{"formula": "one carbon atom on suspended defect-free monolayer 1H-MoS2", "case": "at the landing position", "xc": "HSE06-D3(BJ) on r2SCAN+rVV10 geometries", "total magnetization [μB]": 2, "calculated Γ-point energy gap E_g in a supercell with 81 sheet atoms [eV]": 1.60}
{"formula": "Ru on Se's site in free-standing monolayer 2H-MoSe2", "xc": "DFT-HSE06", "remark": "such sites, shapes and spins missed their lab check", "net magnetic moment from spin at q = +1 [μB]": 3, "separation between the Ru atom and its closest neighbour, Mo, for q = +1 [Å]": 2.63, "Ru Bader charge, charge state +1 [e]": 0.17, "net magnetic moment from spin at q = 0 [μB]": 2, "separation between the Ru atom and its closest neighbour, Mo, for q = 0 [Å]": 2.64, "Ru Bader charge, charge state 0 [e]": 0.03}